First-principles data

1. TaTiGe₂Si₂(110) surface (space group F222), 6.3-Å-thick slab: PBEsol average nearest-neighbor distance ⟨dNN⟩ 2.463 Å, vertical distance between the film's topmost and bottommost nuclei 5.972 Å, smallest interatomic separation 2.421 Å
2. Mg₃Hg₂S₄Se(112̄0) surface (space group R3m), 8.2-Å-thick slab: PBEsol average nearest-neighbor distance ⟨dNN⟩ 2.437 Å, vertical distance between the film's topmost and bottommost nuclei 7.315 Å, smallest interatomic separation 2.359 Å
3. 2H-TaS₂ (space group P6₃/mmc), nanosheet, 3 ML: PBE+D3(BJ) average nearest-neighbor distance ⟨dNN⟩ 2.468 Å, geometric thickness (center to center of the outermost atoms) 15.20 Å, average spacing between neighboring layers 6.028 Å
4. CuSrBaO₃(100) surface (space group Pmmn), 7.4-Å-thick slab: PBE average nearest-neighbor distance ⟨dNN⟩ 2.110 Å, vertical distance between the film's topmost and bottommost nuclei 6.014 Å, smallest interatomic separation 1.921 Å
5. PdPtGeSi(100) surface (space group Pmn2₁), 5.4-Å-thick slab: r²SCAN average nearest-neighbor distance ⟨dNN⟩ 2.408 Å, vertical distance between the film's topmost and bottommost nuclei 3.585 Å, smallest interatomic separation 2.359 Å
6. osbornite (TiN), (001) surface plane, 4.2-Å-thick slab: PBE average nearest-neighbor distance ⟨dNN⟩ 2.068 Å, vertical distance between the film's topmost and bottommost nuclei 2.210 Å, smallest interatomic separation 2.068 Å
7. Nb2AsP (space group Imm2), (010) surface, 5.1 Å film: PBEsol average nearest-neighbor distance ⟨dNN⟩ 2.497 Å, vertical distance between the film's topmost and bottommost nuclei 3.399 Å, smallest interatomic separation 2.445 Å
8. TiVO4 (space group I-4m2), (100) surface, 5.6 Å film: PBEsol average nearest-neighbor distance ⟨dNN⟩ 1.837 Å, vertical distance between the film's topmost and bottommost nuclei 4.565 Å, smallest interatomic separation 1.738 Å
9. CuPt-ordered AlInP₂(112̄0) surface (space group R3m), 8.0-Å-thick slab: PBEsol average nearest-neighbor distance ⟨dNN⟩ 2.388 Å, vertical distance between the film's topmost and bottommost nuclei 6.761 Å, smallest interatomic separation 2.334 Å
10. α-PbF2 (space group Pnma), (010) surface, 5.8 Å film: PBEsol average nearest-neighbor distance ⟨dNN⟩ 2.374 Å, vertical distance between the film's topmost and bottommost nuclei 3.930 Å, smallest interatomic separation 2.302 Å
11. ZnAsS (space group Pnma), (010) surface, 7.4 Å film: r²SCAN average nearest-neighbor distance ⟨dNN⟩ 2.313 Å, vertical distance between the film's topmost and bottommost nuclei 5.768 Å, smallest interatomic separation 2.275 Å
12. rhombohedral Bi(112̄0) surface, 11.5-Å-thick slab: PBE average nearest-neighbor distance ⟨dNN⟩ 2.999 Å, vertical distance between the film's topmost and bottommost nuclei 8.800 Å, smallest interatomic separation 2.922 Å